Calculated properties

formula, case, theory, highest harmonic wavenumber [cm-1]
aqueous [Mn(CH2N5)(H2O)5]⁺, "octahedral, sextet, ligand bound by 1 ring N; ligand, in any protonation state: 5-aminotetrazolate", B3LYP-D4/C-PCM with no outer waters, 3833
[RuF(H2O)5]3+ cation in aqueous media, "octahedral, spin multiplicity 3", B3LYP-D4/C-PCM with no outer waters, 3735
aqueous species SbCl3(OH)2²⁻, singlet complex with a distorted square-pyramidal structure, B3LYP-D4/C-PCM with no outer waters, 3752
water-solvated [Bi(HO2)2(H2O2)(OH)] complex, "distorted seesaw, singlet, ligand bound by 2 O and 1 OH, protonated at O ×3 and coordinated O; ligand, in any protonation state: peroxide", B3LYP-D4/C-PCM with no outer waters, 3757
aqueous [Cu(C3H4N2)(H2O)4]²⁺, "square pyramidal, doublet, ligand bound by 1 ring N, protonated at ring N; ligand, in any protonation state: imidazole", B3LYP-D4/C-PCM with no outer waters, 3833
water-solvated [Pb(C6H4O2)(H2O)2] complex, "distorted seesaw, singlet, ligand bound by 2 phenolic O; ligand, in any protonation state: catecholate", B3LYP-D4/C-PCM with no outer waters, 3833
water-solvated [Ni(CO3)(H2O)4] complex, "distorted octahedral, triplet, ligand bound by 2 O; ligand, in any protonation state: carbonate", B3LYP-D4/C-PCM with no outer waters, 3827
[In(NH3)(H2O)5]3+ cation in aqueous media, "octahedral coordination, spin singlet", B3LYP-D4/C-PCM with no outer waters, 3794
aqueous species In(C2H3O2)(H2O)5²⁺, "octahedral, singlet, ligand bound by 1 carboxyl O; ligand, in any protonation state: acetate", B3LYP-D4/C-PCM with no outer waters, 3793
aqueous [Cu(C5H7O2)(H2O)4]⁺, "octahedral, doublet, ligand bound by 2 carbonyl O; ligand, in any protonation state: acetylacetonate", B3LYP-D4/C-PCM with no outer waters, 3845
aqueous species Ru(C3H4N2)(H2O)5²⁺, "octahedral, singlet, ligand bound by 1 ring N, protonated at ring N; ligand, in any protonation state: imidazole", B3LYP-D4/C-PCM with no outer waters, 3811
aqueous C3H5NO3²⁻ ion, "singlet; ligand, in any protonation state: L-serinate", B3LYP-D4/C-PCM with no outer waters, 3538
aqueous species CrCl(H2O)5²⁺, "six-coordinate octahedral, total spin 3/2", B3LYP-D4/C-PCM with no outer waters, 3792
aqueous [HfCl3(OH)2(H2O)]⁻, "octahedral, singlet", B3LYP-D4/C-PCM with no outer waters, 3853
aqueous species Ga(CH3S)(H2O)5²⁺, "octahedral, singlet, ligand bound by 1 thiol S; ligand, in any protonation state: methanethiolate", B3LYP-D4/C-PCM with no outer waters, 3798
aqueous [MoF4(H2O)2]⁻, "octahedral, quartet", B3LYP-D4/C-PCM with no outer waters, 3810